{"compound": "monoclinic V3Mo8", "space_group": "C2/m", "system": "(100) slab, 4.7 Å film", "method": "r²SCAN+SOC", "work function [eV]": 4.22}
{"compound": "monoclinic Ta2Se3", "space_group": "P2_1/m", "system": "(010) slab, 10.1 Å film", "method": "GGA-PBEsol", "remark": "doubtful: this method may have relaxed the cell to another structure than the given one", "work function [eV]": 4.62}
{"compound": "rhombohedral Y4RuCu2Zn", "space_group": "R-3m", "system": "(11-20) slab, 12.2 Å film", "method": "vdW-DF2", "work function [eV]": 3.62}
{"compound": "tungsten digermanide (WGe2)", "system": "film with its surfaces parallel to the (101) planes, about 12 Å thick, with Si for the outermost Ge", "method": "r²SCAN", "work function [eV]": 5.11}
{"compound": "tetragonal HfNb2Mo", "space_group": "P4/mmm", "system": "(110) slab, 6.8 Å film", "method": "TM", "work function [eV]": 4.57}
{"compound": "tetragonal TiNbWAl", "space_group": "P4mm", "system": "(110) slab, 4.6 Å film", "method": "r²SCAN", "work function [eV]": 4.69}
{"compound": "tetragonal Zr3Pd2In", "space_group": "P4/mmm", "system": "(110) slab, 6.6 Å film", "method": "HSE", "work function [eV]": 3.74}
{"compound": "La2Rh2Zn", "space_group": "C2/c", "system": "(001) surface, 11.5 Å film", "method": "optB88-vdW", "work function [eV]": 3.18}